DFT results

cubic GaAs (F-43m), uniaxial tension along [100] superimposed on a constant hydrostatic pressure of 8 GPa, other stress components relaxed, stress and strain relative to the hydrostatic state
functional: r²SCAN
remark: past the first instability in r2SCAN
volume change (at 27.5% tensile strain): 10.5 %
volume change (at 28.7% tensile strain): 10.7 %
volume change (at 30% tensile strain): 10.8 %
volume change (at 32.5% tensile strain): 9.8 %

cubic CoSi2 (Fm-3m), fluorite phase, (001)[110] shear deformation with the remaining strain components free to relax
functional: r²SCAN
volume change (at 1.4% shear strain): 0.0 %
volume change (at 3.5% shear strain): 0.0 %
volume change (at 7% shear strain): 0.1 %
volume change (at 10.5% shear strain): 0.3 %

Ge (Fd-3m), in tension along [221], other stresses relaxed
functional: r²SCAN
volume change (at 1% tensile strain): 0.7 %
volume change (at 2.5% tensile strain): 1.7 %
volume change (at 5% tensile strain): 3.4 %
volume change (at 7.5% tensile strain): 5.2 %
volume change (at 10% tensile strain): 7.0 %
volume change (at 12.5% tensile strain): 8.5 %

cubic Mo (Im-3m), (112)[-1-11] shear superimposed on a constant hydrostatic tensile stress of 2 GPa, other stress components relaxed, stress and strain relative to the hydrostatic state
functional: r²SCAN
volume change (at 17.5% shear strain): 1.1 %
volume change (at 19.2% shear strain): 1.3 %
volume change (at 21% shear strain): 1.5 %

cubic TaN (Fm-3m), under uniaxial tension along [111], all other stress components relaxed
functional: r²SCAN
remark: in r2SCAN the structure is unstable, or nearly so, even before it's strained
volume change (at 60% tensile strain): 32.9 %

SiO2 (P3121), α-quartz structure, in biaxial tension in (10-10), equal strains in the plane, free along its normal
functional: r²SCAN
volume change (at 14% biaxial strain): 18.8 %
volume change (at 16% biaxial strain): 20.5 %
volume change (at 18% biaxial strain): 22.2 %
volume change (at 20% biaxial strain): 23.9 %
volume change (at 22% biaxial strain): 25.8 %
volume change (at 22.5% biaxial strain): 26.5 %

AlN (P63mc), ordered alloy with Fe on 1 of 8 Al sites, wurtzite structure, neutral Al7FeN8 cell of symmetry P3m1, in tension along [0001], other stresses relaxed
functional: r²SCAN
volume change (at 15% tensile strain): 11.3 %
volume change (at 17.5% tensile strain): 14.0 %

LiNbO3 (R3c), LiNbO3-type structure, in shear on (01-12) along [01-1-1], other stresses relaxed
functional: r²SCAN
volume change (at 1.4% shear strain): 0.1 %
volume change (at 3.5% shear strain): 0.2 %
volume change (at 7% shear strain): 0.5 %
volume change (at 10.5% shear strain): 0.9 %
volume change (at 12.2% shear strain): 1.1 %
volume change (at 14% shear strain): 1.4 %